DFT results

r²SCAN+rVV10 predicts that the reaction MoO2Cl2 → MoO2Cl2* (between the inhibitors) at a full inhibitor layer of butylsilane (bound by SiH3(nBu) → SiC4H11* + ½ H2; 5.6 per nm²) on pristine TiN(100) (A = 1.78 nm² per cell) (remark: not checked against measurements; the reference layer relaxed to a lower form) has a ΔEr for forming the adsorbed products from the non-interacting reactants of -4.13 eV. transition-state theory on rev-vdW-DF2//r²SCAN+rVV10 predicts that the reaction O-H* + Hf(MeCp)2Me2 → O-Hf(MeCp)2Me* + CH4 (Hf(MeCp)2Me2 = dimethylbis(methylcyclopentadienyl)hafnium) at a full inhibitor layer of acetylacetone (enol) (bound by Hacac + OH* → C5H7O2* + H2O; 3.3 per nm²) on amorphous HfO2 with 6.7 OH per 100 Å² of surface (in-plane cell area 1.19 nm², pressure of the gas 10 Pa) (remark: not checked against measurements; from a constrained structure, not a true saddle; one patch of a glass that a learned potential made; with estimated vibrations) has a log k (base 10, k in s⁻¹) for the surface reaction from the adsorbed state at 250 °C of -24.2.